KPuGeO5 (space group C2/c) / HSE06 hybrid DFT / calculated electronic band gap: 2.22 eV
Ca-Ir compound CaIr (space group P6_3/mmc) / r2SCAN meta-GGA / calculated electronic band gap: 0.00 eV